With r²SCAN, we obtain for Zr segregated to the coincidence interface between Mo(110) and Si-terminated 3C-SiC(111) (Mo replaced by a solute atom 1.0 Å from the interface, coverage one solute per 0.84 nm², 6 and 5 surface cells matched, relative rotation 19.5°, SiC strained 2.3% and 0.2%) (remark: not checked against measurements; an idealized interface, with no sites tried inside the SiC) a segregation energy from substitutional solution in bulk molybdenum (negative when the solute is bound) of -0.91 eV.

With HSE06 on r²SCAN geometries, we obtain for an O atom (bonded to 1 In and 2 Ga at 1.78 to 2.05 Å) in amorphous indium gallium oxide with an atomic In:Ga ratio of 1:2 (no defects, quench #7) (remark: such values missed their lab check; a learned potential made the glass) an oxygen-17 quadrupolar coupling C_Q of 5.02 MHz.